[r²SCAN+U] Li2Mn(SO4)2 in P21/c, (010) surface, ending in O (out of LiO2) over SO, LiO (out of LiO2) and O: local magnetic moment of the topmost Mn atoms = 4.13 μB
[r2SCAN] Gd2W4O15 in P21/c, (010) surface, ending in half a plane of O over O, O, W, O, half a plane of O and W: local magnetic moment of the topmost Gd atoms = 6.82 μB
[r2SCAN] Sr2Fe3O3Se2 in Pbam, (110) surface, ending in half a plane of Fe over Se: local magnetic moment of the topmost Fe atoms = 2.91 μB
[r²SCAN+U] MnSe2O5 in C2/c, No. 15, (110) facet, Se termination above O: local magnetic moment of the topmost Mn atoms = 4.21 μB
[r²SCAN+U] K2NaMnO4 in Fddd, (101) surface, ending in K over Na: local magnetic moment of the topmost Mn atoms = 1.54 μB
[r2SCAN] Ba2MnIr3O12 in R-3m, (11-20) surface, ending in half a plane of O over half a plane of Ir, half a plane of O and Ba2MnIrO4: local magnetic moment of the topmost Ir atoms = 0.23 μB, local magnetic moment of the topmost Mn atoms = 2.44 μB
[r2SCAN] TmFe4B in P6/mmm, No. 191, (10-11) facet, a half layer of Tm termination above Fe (remark: 4f moments left out): local magnetic moment of the topmost Fe atoms = 3.00 μB
[r2SCAN] NbCo2B in P2_1/c, No. 14, (010) facet, 2 Co termination above NbB: local magnetic moment of the topmost Co atoms = 1.48 μB